First-principles data

Q: What does HSE06 give for a thin (001)-oriented layer of BiRuPb2O6 (approximately 8 Å thick, indexed in the unit cell of the ordered structure) (remark: not the ground state; doubtful)?
A: The CBM depth below vacuum is 3.60 eV.

Task: estimate the r2SCAN result for the (0 1 0) facet of SnPb4Se4Te (space group Cm, no. 8) (8.7 Å thick layer).
Answer: CBM depth below vacuum 3.47 eV

Q: What does r2SCAN give for the (1 1 0) facet of BiGaZn (space group F-43m, no. 216) (4.6 Å thick layer)?
A: The CBM depth below vacuum is 4.06 eV.

Task: estimate the HSE12 result for Br on the I site (Br(I)) in a sheet of PtAcI (5.56% Br substitution).
Answer: CBM depth below vacuum 3.95 eV

Task: estimate the HISS+SOC result for an isolated sheet of SiTe (space group Cmc2_1, no. 36) (2-layer slab).
Answer: CBM depth below vacuum 3.71 eV

Q: What does HSE06@PBE give for the (1 0 0) facet of AlInPAs (space group Pmn2_1, no. 31) (10.2 Å thick layer)?
A: The CBM depth below vacuum is 4.00 eV.

Measurements on TiO2 (rutile, P42/mnm) find an electron affinity of 4 eV (single crystal, vacuum-reduced n-type, derived using Au work function 4.9 eV, Au Schottky barrier height).
Q: What does r2SCAN give for the (001) surface of rutile TiO2 (space group P42/mnm) (7.4 Å film)?
A: The CBM depth below vacuum is 4.02 eV.

Q: What does r2SCAN give for the (10-10) facet of RhKTe2 (space group P-3m1, no. 164) (14.1 Å thick layer)?
A: The CBM depth below vacuum is 3.64 eV.